DFT results

Mg3MoH6 (space group R-3, #148) | DFT (r2SCAN) | formation energy: -0.18 eV per atom